DFT results

1. amorphous SiO₂ with 4.1 OH/nm², reaction Ru(chd)(CO)3 → Ru(chd)(CO)2* + CO (Ru(chd)(CO)3 = tricarbonyl(1,3-cyclohexadiene)ruthenium) at a full inhibitor layer of acetic acid (bound by AcOH + OH* → C2H3O2* + H2O; 3.4 per nm²), 1.45 nm² cell, gas at 10 Pa: transition-state theory on ωB97M-V//r2SCAN+rVV10 (remark: not checked against measurements; one patch of a glass that a learned potential made; the slab has a lower form; with estimated vibrations) Arrhenius activation energy of the surface reaction starting from the adsorbed state at 250 °C 1.46 eV, log10 of the rate constant from the adsorbed state in s⁻¹ at 250 °C -0.1, log k_b (base 10, backward reaction, s⁻¹) at 250 °C 9.5, Arrhenius desorption energy E_des of the gaseous product, T = 250 °C 0.27 eV, lg(k_des/s⁻¹) for gaseous product desorption, T = 250 °C 10.9, log10 of the reaction probability per surface collision at 250 °C -11.5
2. tetragonal (P42/nmc) HfO2 with Ba on 3.12% of the cation sites and compensating vacancies on 1.56% of the O sites, clamped to the polar phase's (001) plane at +1% biaxial strain, in its own lowest orientation, one quasi-random Hf31BaO63 cell: DFT (LDA) (remark: the same calculation in r2SCAN+rVV10 missed its lab check; the tetragonal cell is distorted, and is tetragonal only on average) energy above the polar Pca2_1 film 71.2 meV per formula unit